Within LDA on r²SCAN+rVV10 geometries, a slab model of the antipolar orthorhombic Pbca Hf0.5Zr0.5O2 (001) surface (free-standing, 6 cation layers) (indexed on a 10.0 × 5.2 × 5.1 Å cell, Hf and Zr in alternate planes, bare, doped with 2 Gd for Hf and 1 O vacancy per 53 Å² cell, dopants in the outermost cation layer) (remark: not checked against measurements; includes a lasting rearrangement of the host) is found to have an E_sol (from bixbyite Gd2O3, releasing m-HfO2) of -0.446 eV per Gd and a change in the vacuum level difference across the slab relative to the undoped slab (surface closer to the dopants minus surface farther away) of -0.16 eV.

Within DD-RSH-CAM, a Cd atom occupying a Si lattice site in ordered Ge0.25Si0.75 (space group P-4m2, No. 115) (an ordered alloy, on the 2g site with 2 Si + 2 Ge neighbours at a mean 2.38 Å) (remark: a charge may not be stable; may be too deep; this method missed its lab check) is found to have a double acceptor level (−/2−) below E_c of 0.10 eV.

the aqueous reaction CH3C(O)OOH + H16GeO2Si9 (SMILES O[Si]1(O)[SiH]2[SiH2][SiH]3[SiH2][SiH]([SiH2]2)[SiH2][GeH]1[SiH2]3) → CH3COOH + H16GeO3Si9 (SMILES O[Si]1(O)[O][GeH]2[SiH2][SiH]3[SiH2][SiH]([SiH2][SiH]1[SiH2]3)[SiH2]2) (undissociated molecules at 1 mol/L in pure water, no explicit solvent) was studied in ωB97M-V/SMD//B3LYP-D4 (remark: checked against only a few measurements), where its free-energy change ΔG from reactants to products at 25 °C equals -449.9 kJ mol⁻¹ and its ΔE_rxn (electronic) equals -457.6 kJ mol⁻¹.

Within r2SCAN, a Cr atom occupying a Si lattice site in Si2N2O (space group Cmc21, No. 36) (net spin 1 μB at charge +1 and 2 μB at charge 0) (remark: such values missed their lab check) is found to have a 0 K emission peak width (FWHM) for capture of a CBM electron by the +1 charge state of 0.59 eV.

Within r2SCAN, a Si atom occupying a Hf lattice site neighboring a Ta atom occupying a Hf lattice site in m-HfO2 (charge -1) (remark: such values missed their lab check) is found to have a ΔE_B(O 1s) w.r.t. perfect bulk (initial-state approx., 1 atom, 4.7 Å from defect center) of -0.34 eV.

an O vacancy in the interfacial region between an amorphous Al2O3 film and the ZnO(11-20) substrate (2.3 Å into the ZnO from interface 1, total charge 0, reaction: the O vacancy + H2 → 2 H on its cations) was studied in r²SCAN+rVV10 (remark: one path at one site in one model; more than one step, with one saddle converged; not checked against measurements), where its saddle-point energy relative to the neutral site and H2 at infinite separation equals 1.84 eV.

One triplet O2 molecule in ZrO2 in the amorphous state (at one cell's lowest site, centred 2.26 Å from the nearest atom of the undisturbed glass, closest contact O to O 2.31 Å, at rest) was studied in r²SCAN+rVV10 (remark: a learned potential made the glass; the search can miss sites where the gas takes an electron or reacts), where its guest harm. vib. freq. (highest, glass fixed) equals 1490 cm-1, its harmonic wavenumber ν̃ of the 2nd highest guest mode in a rigid glass matrix equals 300 cm-1, its 3rd highest harmonic eigenfrequency of the guest with the glass immobilised equals 270 cm-1, its ω_harm of the guest (4th highest mode, fixed host) equals 220 cm-1, its ω_harm of the guest (5th highest mode, fixed host) equals 180 cm-1 and its ω_harm of the guest (6th highest mode, fixed host) equals 130 cm-1.

Within HSE06 on r²SCAN geometries, a recoiling As atom in InGaAs2 (CuAu-ordered zinc blende structure, bonded to 2 Ga and 2 In, 144-atom cell at 0 K, kicked about 3° off [1-1-1], 66° from pointing at a bonded neighbour, on a line that passes 2.3 Å from the As atom 3.7 Å ahead, one trajectory after a recoil of 10.9 eV) (remark: not checked against measurements) is found to have a total formation energy of the relaxed residual defects of 6.22 eV.

an isolated slab with 6 metal-atom layers built from bulk ferroelectric Pca21 ZrO2 in the (001) orientation (polar axis c, 1×2 cell, with 2 × (OH⁻ added on the positive face and H⁺ added on the negative face), doped with 2 Gd for Zr and 1 O vacancy per 53 Å² cell, dopants in the outermost cation layer at the polarization's negative face) was studied in PBEsol on r²SCAN+rVV10 geometries (remark: not checked against measurements; includes a lasting rearrangement of the host; sensitive to the arrangement of H), where its doping-induced change in the vacuum level difference (positive polar surface minus negative polar surface) equals -0.80 eV.

Within DD-PBE0 on HSE06 geometries, a C atom occupying a N lattice site neighboring a Mg atom occupying a B lattice site in c-BN (charge +1, spin 1/2, about C1 symmetry) (remark: probably depends on the cell's size) is found to have a N↑ − N↓ summed over all B atoms of -0.01 electrons, a N↑ − N↓ summed over all C atoms of 0.02 electrons, a N↑ − N↓ summed over all Mg atoms of 0.02 electrons and a N↑ − N↓ summed over all N atoms of 0.97 electrons.

Within PBEsol on rescaled r²SCAN geometries, a free-standing 1.69 nm thick (111) film of HfN (space group Fm-3m, No. 225) (13 atomic layers, both faces Hf-terminated) (remark: functionals differ widely on its moments) is found to have a max. site magnetic moment of 0.00 μB.

Within harmonic transition-state theory on rev-vdW-DF2, the reaction Cu(hfac)(vtms)* + O* → Cu(vtms)* + CF3C(O)2CHC(CF3)O* on Cu(111) (hfac: hexafluoroacetylacetonate, vtms: vinyltrimethylsilane, SiC5H12) (remark: this method missed its lab check on barriers; only an estimate, as no saddle converged) is found to have a log₁₀(k_1/s⁻¹), forward step, per site with θ = 1 for each adsorbed reactant, T = 200 °C of 3.7, a log₁₀(k_1/s⁻¹), forward step, per site with θ = 1 for each adsorbed reactant, T = 300 °C of 5.1, a log₁₀(k_1/s⁻¹), forward step, per site with θ = 1 for each adsorbed reactant, T = 400 °C of 6.1 and a log10 of the site-normalized backward rate constant in s⁻¹ at unit coverages, 300 °C of 7.4.